Calculated properties

| Compound | Symmetry | Functional | Bulk modulus B_0 [GPa] |
|---|---|---|---|
| LuAcS3 | Cmcm, #63 | r2SCAN+rVV10 | 79 |
| V4WMo3O22 | P1, #1 | DFT (r2SCAN) | 44 |
| AcRu2Ge2 | I4/mmm, #139 | DFT (PBEsol) | 119 |
| TiTa2Au | P4/nmm | DFT (r2SCAN) | 178 |